Calculated properties

r²SCAN+rVV10 run on Na2K3RbAs2 in P3m1, no. 156 finished: electron occupation of the 4p subshell per arsenic atom = 4.8, occupied As 4p band center relative to the valence band maximum = -0.50 eV
r2SCAN run on MoTiAs in P-62m, no. 189 finished: density of electronic states at ε_F = 0.35 per eV per atom
r2SCAN run on ZnCuLa in Pnma, no. 62 finished: ε_1 at 633 nm = -8.8, imaginary part of the dielectric constant at a wavelength of 633 nm = 16
r2SCAN run on Pt2RuZr in P4/mmm, no. 123 finished: mean imaginary part of the interband dielectric function from 800 to 2500 nm = 36
r²SCAN+rVV10 run on selenium monosulfide (SeS) in P1, no. 1 finished: energy above the convex hull = 42 meV/atom, cohesive energy = 2.85 eV/atom, density = 3.59 g cm⁻³; vs expt.: SeS (phase not stated): density = 3.06 g/cm³ (273 K)
r2SCAN run on AlGa3Ag in Pmma, no. 51 finished: bare plasma frequency ω_pl = 6.23 eV, root-mean-square Fermi velocity = 9.58 ×10⁵ m/s, product of electrical resistivity ρ and carrier mean free path λ = 13.0 ×10⁻¹⁶ Ω m², plasma frequency along the direction where it is lowest = 5.46 eV, maximum plasma frequency = 7.07 eV, electrical resistivity times electron mean free path (ρ·λ) for transport along the best axis = 10.2 ×10⁻¹⁶ Ω m²
r2SCAN run on AuAgPt in C2/m, no. 12 finished: D(E_F) with spin-orbit interaction = 0.39 per eV per atom
r2SCAN run on InPtAgO4 in Imma, no. 74 finished: energy above the convex hull = 103 meV/atom, cohesive energy = 4.13 eV/atom, density = 8.47 g cm⁻³, heat of formation with spin-orbit effects included = -0.957 eV/atom
r2SCAN run on Ca6RhAu5 in Immm finished: ε_1 at 633 nm = -10, imaginary part of the dielectric constant at a wavelength of 633 nm = 10
r²SCAN+U+rVV10 run on PtMn2Br8 in C2/m, no. 12 finished: mean Bader atomic volume of manganese = 14.4 Å^3, mean Bader atomic volume of platinum = 16.3 Å^3, mean Bader atomic volume of bromine = 34.6 Å^3
r²SCAN+rVV10 run on OsHgCl6 in C2/c, no. 15 finished: T_N = 19 K, mean-field estimate of the ordering temperature = 33 K, Weiss temperature θ_W = -35 K, magnon bandwidth W = 11 meV, spin-wave velocity v_sw (maximum) = 6.5 km/s, slowest spin-wave velocity v_sw = 3.3 km/s
r²SCAN+rVV10 run on C3H5NO in P2_1/c, no. 14 finished: electron effective mass = 4.50 m0
r2SCAN run on Li2Cr2O7·2H2O in Cc, no. 9 finished: heat of formation = -1.64 eV/atom
r2SCAN run on InAlF6 in R-3 finished: mean Bader atomic volume of indium = 11.0 Å^3, mean Bader atomic volume of aluminum = 3.0 Å^3, mean Bader atomic volume of fluorine = 14.3 Å^3
r2SCAN run on Mn2Y2GeSiC in Cm, no. 8 finished: elastic constant C46 = 3.9 GPa
r²SCAN+rVV10 shifted to the HSE06 gap run on AmKAsS4 in P2_1/m, no. 11 finished: refractive index along the b axis at 589 nm = 1.59, refractive index at 589 nm in a direction 8° from the a axis = 1.98, RI at 589 nm (close to the ab-plane normal) = 2.15
r²SCAN+rVV10 run on CdNa3SbSe4 in P2_1/c, no. 14 finished: electron occupation of the 4d subshell per cadmium atom = 10, occupied Cd 4d band center relative to the valence band maximum = -7.77 eV, electron occupation of the 5s subshell per antimony atom = 1.8, occupied Sb 5s band center relative to the valence band maximum = -8.44 eV, electron occupation of the 5p subshell per antimony atom = 2.6, electron occupation of the 4p subshell per selenium atom = 5.0
r2SCAN run on Bi2LaO4F in P4/mmm, no. 123 finished: electron effective mass = 0.32 m0
r2SCAN run on Sc6CP2 in P2_1/c, no. 14 finished: bulk resistivity times mean free path along the axis where the product is largest = 61.5 ×10⁻¹⁶ Ω m², spin polarization P of the electric current = 21 %
r²SCAN+rVV10 shifted to the HSE06 gap run on ThKBr5 in Cmcm, no. 63 finished: n(0) = 1.85, high-frequency dielectric constant = 3.43, refractive index n (λ = 589 nm) = 1.90, long-wavelength birefringence = 0.051, birefringence value (Δn) at λ = 589 nm = 0.057, Abbe value = 26
r2SCAN run on MgCaS2 in P4/mmm, no. 123 finished: heat of formation = -1.99 eV/atom
r2SCAN run on CoMnScP2 in I-4m2, no. 119 finished: bare plasma frequency ω_pl = 3.80 eV, root-mean-square Fermi velocity = 3.74 ×10⁵ m/s, product of electrical resistivity ρ and carrier mean free path λ = 14.6 ×10⁻¹⁶ Ω m², plasma frequency along the direction where it is lowest = 3.33 eV, maximum plasma frequency = 4.60 eV, electrical resistivity times electron mean free path (ρ·λ) for transport along the best axis = 11.1 ×10⁻¹⁶ Ω m²
r2SCAN run on FeMn3As2 in Ibam, no. 72 finished: maximum sphere-projected spin moment = 3.95 Bohr magnetons, total energy of the lowest non-AM ordering minus that of the lowest AM ordering = -119 meV per magnetic atom
r²SCAN+U run on CuRb6Si2O8 in P-1, no. 2 finished: volume per atom = 19.0 A^3/atom